compound & symmetry & case & functional & remark & result \\
\hline
Sb$_{17}$S$_{27}$(001) surface & P1, no. 1 & - & r²SCAN & - & adsorption energy of whole NH3 in r2SCAN -0.44 eV \\
GaHf$_2$N & P6$_3$/mmc, no. 194 & - & r²SCAN & - & energy of the cheapest swap of two unlike atoms 4.00 eV \\
BiLiO$_2$(001) surface & Pbcm, no. 57 & - & r²SCAN & perhaps lowered by a distortion & surface energy 0.3 J/m2 \\
Ce$_3$P$_2$Te(10$\bar{1}$2) surface & P$\bar{3}$m1, no. 164 & - & r²SCAN & on (10−12), N next to Ce, H to Ce and P & barrier to splitting adsorbed NH3 in r2SCAN 1.13 eV; barrier to splitting gaseous NH3 in r2SCAN 0.24 eV; energy of NH3's fragments side by side in r2SCAN -0.02 eV; transition-state energy for splitting NH3 in r2SCAN 0.239 eV \\
PdMgEr & P$\bar{6}$2m, no. 189 & - & r²SCAN & - & density 7.86 g/cm³; energy above competing phases -16 meV/atom; states at Fermi level 0.73 per eV per atom \\
MoGdO$_4$F(100) surface & P2$_1$/c, no. 14 & - & r²SCAN & - & surface energy 0.6 J/m2 \\
Hf15PdC8N8 & P1 & - & r²SCAN & - & volume 12 Å³/atom \\
Ga4TeSe3 & Cm & elements: metals & r²SCAN & another defect is cheaper & energy of the cheapest swap of two unlike atoms 3.68 eV \\
Ga$_{16}$Mg$_8$Te$_{16}$Se$_{15}$S & P1, no. 1 & - & HSEsol & - & theoretical band gap 2.4 eV \\
TlAg7Ga8O16 & P1 & (100) surface & r²SCAN & - & surface energy 0.9 J/m2 \\
Hf$_{18}$BC$_{12}$O$_5$ & Cm, no. 8 & NM calculation & r²SCAN & - & volume 12 Å³/atom \\
Ga15Sn8TaO32 & P1 & - & r²SCAN & - & bulk modulus 53 GPa \\
YPSe4 & P-1 & - & HSE & - & theoretical least direct gap 1.86 eV \\
Nd$_3$NS$_3$ & Pnma, no. 62 & - & the study of doping limits (r2SCAN, against HSE06's band edges) & - & n-type doping limit below the conduction-band bottom -0.973 eV; p-type doping limit above the valence-band top 1.27 eV \\
CsCrV2O7 & P2/c & (100) surface & r2SCAN+rVV10 & - & semilocal electron affinity 1.98 eV; semilocal ionisation energy 3.31 eV \\
A15 SnZr$_3$ & Pm$\bar{3}$n, no. 223 & - & r²SCAN & - & net moment 0.2 μB/atom \\